Simulation summary

PBEsol+U run on HoNiBi (F-43m), (110) surface, 4.5 Å film finished: work function = 3.31 eV
HISS run on Y4AgZn (P4/mmm), (110) surface, 12.5 Å film finished: work function = 3.02 eV
LDA run on PdZn3 (111) surface (#221), 8.8-Å-thick slab finished: work function = 4.92 eV
PBEsol run on YRuSb2 (P4/nmm), (101) surface, 11.8 Å film finished: work function = 4.42 eV